With DFT-LDA, we obtain for CrTaTe4 [P2/m] a net magnetic moment μ of 0.40 μB/atom.